HISS predicts that the point defect Si_Se in tetragonal bismuth oxyselenide (Bi2O2Se) [I4/mmm] (sublattice concentration 1/5) has a calculated widest band gap in the vicinity of the Fermi level of 0.665 eV, a calculated electronic gap between occupied and empty levels of 0.665 eV, a net spin magnetisation per cell of 2 μB and a maximum spin magnetic moment on a single atom of 0.991 μB. DFT (r2SCAN) gives the point defect Ag_Cu in rhombohedral CuRh3Y2 [R-3m] (sublattice concentration 1/4) an energy of substitution of 0.59 eV. GW (G₀W₀@PBEsol) gives the neutral point defect Va_Te (6-fold site) in orthorhombic MgCaBaTe3 [Cmcm] (36-site supercell) a calculated widest band gap in the vicinity of the Fermi level of 1.824 eV and a calculated electronic gap between occupied and empty levels of 1.824 eV. DFT (r2SCAN) gives the neutral point defect K_i in orthorhombic MnK2Se2 [Ibam] (30-site supercell) (remark: not the ground state; doubtful: the moment doesn't fit the electron count, so bands are partly filled on this k-mesh) a calculated widest band gap in the vicinity of the Fermi level of 1.788 eV and a calculated electronic gap between occupied and empty levels of 0.000 eV.